Simulation summary

(0001) Mg₄PdZn₂ surface (space group R3̄m, rhombohedral), 21.6 Å film; DFT-LDA; density of states within about 0.2 eV of the Fermi level 0.373 states/eV per atom
(001) La₄RhIn surface (space group C2/c, monoclinic), 11.2 Å film; DFT (r2SCAN); density of states within about 0.2 eV of the Fermi level 1.058 states/eV per atom
CaLaZnIn, (110) slab, about 8 Å thick, with Eu for the outermost Ca; DFT (r2SCAN); density of states within about 0.2 eV of the Fermi level 0.681 states/eV per atom; spin polarisation near the Fermi level 32.16 %; largest spin moment on one atom 7.010 μB
(010) MnSnSb₂O₈ surface (space group Cmmm, orthorhombic), 6.8 Å film; DFT (r2SCAN) (remark: not the ground state); density of states within about 0.2 eV of the Fermi level 0.138 states/eV per atom; spin polarisation near the Fermi level 85.81 %; largest spin moment on one atom 4.274 μB
V2MoFe (space group Fm-3m), (110) surface, 8.3 Å film; HISS+SOC; density of states within about 0.2 eV of the Fermi level 0.483 states/eV per atom
PtNi2 (space group C2/m), (010) surface, 7.3 Å film; hybrid DFT (HSE06) (remark: doubtful: the run may have ended in a false, metastable or unconverged electronic or spin state); density of states within about 0.2 eV of the Fermi level 0.293 states/eV per atom; spin polarisation near the Fermi level -29.79 %; largest spin moment on one atom 1.217 μB
HfZrBi (space group Pnma), (100) surface, 11.2 Å film; TASK; density of states within about 0.2 eV of the Fermi level 0.745 states/eV per atom
VNi₂Te₃ (space group P2₁/m, monoclinic), atomically thin sheet, 2 layers; DFT-LDA; density of states within about 0.2 eV of the Fermi level 0.656 states/eV per atom
(110) Nb₂Sn₃ surface (space group Cmce, orthorhombic), 11.2 Å film; DFT (r2SCAN); density of states within about 0.2 eV of the Fermi level 0.500 states/eV per atom
(110) Au₃In₃Sn₂ surface (space group Pmm2, orthorhombic), 7.1 Å film; hybrid DFT (HSE06); density of states within about 0.2 eV of the Fermi level 0.384 states/eV per atom
(0001) Sc₂Ni₆Si surface (space group P3̄m1, trigonal), 10.6 Å film; DFT (PBEsol); density of states within about 0.2 eV of the Fermi level 0.461 states/eV per atom
(100) Mn₂CoNi surface (space group I4̄m2, tetragonal), 7.0 Å film; hybrid DFT (HSE06); density of states within about 0.2 eV of the Fermi level 0.251 states/eV per atom; spin polarisation near the Fermi level -10.86 %; largest spin moment on one atom 4.117 μB
(0001) Sc₄Pd₂Ag surface (space group R3̄m, rhombohedral), 7.4 Å film; DFT (PBEsol); density of states within about 0.2 eV of the Fermi level 0.843 states/eV per atom
(101̄0) V₂ZnN surface (space group P6₃/mmc, hexagonal), 12.4 Å film; BEEF-vdW; density of states within about 0.2 eV of the Fermi level 0.656 states/eV per atom
RuNi₄Ga₅ (space group P4/mmm, tetragonal); hybrid DFT (HSE06); density of states within about 0.2 eV of the Fermi level 0.299 states/eV per atom
Sc₂HfGa (space group P4/mmm, tetragonal); hybrid DFT (HSE06); density of states within about 0.2 eV of the Fermi level 0.715 states/eV per atom
(110) SrLa₄Ag₅ surface (space group P4/mmm, tetragonal), 8.0 Å film; HISS; density of states within about 0.2 eV of the Fermi level 0.762 states/eV per atom
(001) Ti₂AlO₅ surface (space group Cmcm, orthorhombic), 14.5 Å film; hybrid DFT (HSE06); density of states within about 0.2 eV of the Fermi level 0.393 states/eV per atom
SrCa2Al (space group P4/mmm), (110) surface, 10.7 Å film; DFT-LDA; density of states within about 0.2 eV of the Fermi level 0.951 states/eV per atom
(112̄0) ordered LaIn₀.₂₅Ga₀.₇₅ surface (space group R3̄m, rhombohedral), 10.6 Å film; hybrid DFT (HSE06) (remark: doubtful: the cells may differ in a second way, such as a distortion that only some of them made, so their differences needn't come from the stated change); density of states within about 0.2 eV of the Fermi level 0.524 states/eV per atom
(110) MoCu surface (space group P4/mmm, tetragonal), 5.4 Å film; MS1; density of states within about 0.2 eV of the Fermi level 1.448 states/eV per atom
Ta₅W₄Ru, (110) slab, about 9 Å thick, with Cu for the outermost Ru; DFT (r2SCAN); density of states within about 0.2 eV of the Fermi level 0.731 states/eV per atom
RhPt₅ (space group P4/mmm, tetragonal); SCAN+rVV10; density of states within about 0.2 eV of the Fermi level 1.653 states/eV per atom
(100) AuAg₈ surface (space group I4/mmm, tetragonal), 8.6 Å film; DFT (r2SCAN); density of states within about 0.2 eV of the Fermi level 0.305 states/eV per atom